Computed values

PBEsol on HSE06 geometries predicts that Ga on Ge's site next to a vacancy of Ge in diamond-cubic Ge in Fd-3m (at the measured lattice, charge -2, spin 1/2, about Cs symmetry, nucleus: Ge with 4 Ge at 2.45 to 2.51 Å, 4.47 Å from the atom with the most spin, mean of 2 alike) (remark: probably depends on the cell's size; sensitive to the k-mesh; the isotropic part lacks core polarization) has a ⁷³Ge isotropic HF parameter a of -3.71 MHz and a b(⁷³Ge) (hyperfine tensor with A∥ = a + 2b) of -0.72 MHz.
PBEsol on HSE06 geometries predicts that a Mn interstitial in zinc-blende Si₀.₅Ge₀.₅ in F-43m (an ordered alloy, charge 0, spin 3/2, about C3v symmetry, nucleus: Ge with 4 Si at 2.40 to 2.48 Å and 1 Mn at 2.77 Å, 2.77 Å from the atom with the most spin, mean of 3 alike) (remark: the ground state is unsure; the isotropic part lacks core polarization) has a ⁷³Ge isotropic HF parameter a of -2.34 MHz and a b(⁷³Ge) (hyperfine tensor with A∥ = a + 2b) of -0.78 MHz.
PBEsol on HSE06 geometries predicts that a defect pair of a N-on-O substitution and a N-on-O substitution in argutite (GeO₂) (charge +1, spin 1/2, about C1 symmetry, nucleus: Ge with 5 O at 1.84 to 1.93 Å and 1 N at 1.93 Å, 1.93 Å from the atom with the most spin) (remark: this charge is never the stable one; the isotropic part lacks core polarization) has a ⁷³Ge isotropic HF parameter a of 14.1 MHz and a b(⁷³Ge) (hyperfine tensor with A∥ = a + 2b) of 0.29 MHz.